Formula & Space group & Case & Functional & Remark & Result \\
\hline
the reaction HN(CH3)2* → CH3NHCH2* + H* on Ru(10-11) & - & - & r2SCAN+rVV10//rev-vdW-DF2 & not checked against measurements & ΔE$_{rxn}$ (species adsorbed separately) -0.60 eV \\
beta-Si$_{3}$N$_{4}$ & - & Pd atom occupying a Si lattice site (Pd$_{Si}$), most stable geometry for each charge state & hybrid DFT (HSE06) & the spin is unsure; the supercell may bias an open shell's anisotropy; not checked against measurements & defect level E(0/-1) − E$_{v}$, hydrostatic strain with ΔV/V₀ = -1.5% 1.558 eV; defect level E(0/-1) − E$_{v}$, hydrostatic strain with ΔV/V₀ = +1.5% 1.363 eV; thermodynamic transition level ε(0/-1) relative to the valence band maximum under -2% biaxial strain in the (001) plane 1.726 eV; thermodynamic transition level ε(0/-1) relative to the valence band maximum under +2% biaxial strain in the (001) plane 1.274 eV; Fermi level above E$_{V}$ at which the stable charge state changes between 0 and -1, for the lowest-energy defect orientation at -1% strain under uniaxial stress along [100] 1.497 eV; Fermi level above E$_{V}$ at which the stable charge state changes between 0 and -1, for the lowest-energy defect orientation at +1% strain under uniaxial stress along [100] 1.469 eV \\
h-BN & P63/mmc & C on B's site next to C on N's site, at the measured lattice, charge +1, C2v symmetry & DFT (r2SCAN) & - & average C–N distance over 2 N neighbors of the defect C atom closest to N 1.372 Å; bond length r(C–C) in the defect center 1.424 Å; total magnetic moment (spin contribution) 1 μB \\
NbCl5 adsorbed on bare W(110) & - & coverage 0.88 per nm², intact & r2SCAN+rVV10 & at best metastable, as a reacted form is lower in r2SCAN+rVV10 & net Bader charge of the adsorbate -1.54 e; adsorbate-induced work-function shift, Δφ 0.54 eV; adsorbate spin magnetic moment from Hirshfeld partitioning (absolute value) 0.87 μB \\